Computed values

We ran PBEsol at r2SCAN's lattice on a defect pair of a N-on-Se substitution and a Zn vacancy in cubic ZnSe (charge state -2, C_3v symmetry) and found that its ⟨d(N–Zn)⟩ (defect N, 3 neighbors, 64-site cell, 1 k-point) is 1.935 angstrom.